Computed values

r²SCAN molecular dynamics run on α-Al2O3(0001), hydroxylated (bridging OH: 15.3 per nm²), one impact of a neutral 50 eV Ar atom, θi = 0°, b = 1.44 Å from H at +0.8 Å and 0.95 Å from O at 0 Å relative to the top, T_slab = 0 K (remark: the total energy wasn't well conserved; one trajectory, not a mean) finished: largest kinetic energy acquired by a recoiling Al atom of the target = 3.69 eV, largest kinetic energy acquired by a recoiling O atom of the target = 9.78 eV, largest kinetic energy acquired by a recoiling H atom of the target = 1.28 eV